DFT results

When the step along [-12-10] on the (10-10) surface of Ru in P63/mmc (unreconstructed, terrace ending in a close pair of planes, one layer high, from the vicinal (30-31) surface with terraces 12.7 Å wide, lowest-energy edge termination in PBEsol, whose least coordinated atom is Ru with 8 neighbours) is calculated with RPBE on rescaled PBEsol geometries (remark: such dipoles came out smaller than the few measured ones), the step-edge dipole p_step per unit cell along the step (positive if the work function drops) is -0.029 D.
When the step running along the [010] direction on the (100) facet of elemental rhodium (Rh) in No. 225 (unreconstructed, monatomic step, from vicinal (301), terrace width 5.7 Å) is calculated with LDA on rescaled PBEsol geometries (remark: such dipoles came out smaller than the few measured ones), the step-edge dipole p_step per unit cell along the step (positive if the work function drops) is 0.230 D.
We ran PBEsol on the step running along the [010] direction on the (100) facet of iridium (Ir) in No. 225 (unreconstructed, monatomic step, from vicinal (401), terrace width 7.7 Å) (remark: such dipoles came out smaller than the few measured ones) and found that its step-edge dipole p_step per unit cell along the step (positive if the work function drops) is 0.284 D.
When the A-type step on the (111) surface of cobalt disilicide (CoSi2) (unreconstructed fluorite lattice, single-height step modelled by a stepped (113) surface, terraces 5.4 Å across capped by a whole Si-Co-Si triple layer, third most favourable edge in PBEsol with chemical potentials halfway between their limits, 4-coordinate Co as the most undercoordinated atom, 1 Si atom missing per repeat compared with the bulk and terraces) is calculated with PBEsol (remark: such dipoles came out smaller than the few measured ones), the step-edge dipole p_step per unit cell along the step (positive if the work function drops) is 0.599 D.